Computed values

r2SCAN+rVV10 with HSE06 band edges predicts that the orthorhombic perovskite KNbO3(010)/tetragonal Bi2O2Te(103) interface has a valence band lineup (KNbO3 measured from Bi2O2Te) of -2.63 eV and a conduction band lineup (KNbO3 measured from Bi2O2Te) of 0.456 eV.

r2SCAN+rVV10 with HSE06 band edges predicts that C2/c BiVO4(010) on R-3m GeSb2Te4(0001) has a valence band lineup (BiVO4 measured from GeSb2Te4) of -2.88 eV and a conduction band lineup (BiVO4 measured from GeSb2Te4) of 0.0345 eV.

r2SCAN+rVV10 with HSE06 band edges predicts that the ilmenite-type CaSnO3(0001)/hexagonal MoS2(0001) interface has a valence band lineup (CaSnO3 measured from MoS2) of -0.342 eV and a conduction band lineup (CaSnO3 measured from MoS2) of 3.01 eV.

r2SCAN+rVV10 with HSE06 band edges predicts that the monoclinic LaNbO4(010)/zircon-type HfSiO4(110) interface has a valence band lineup (LaNbO4 measured from HfSiO4) of 0.842 eV and a conduction band lineup (LaNbO4 measured from HfSiO4) of -1.19 eV.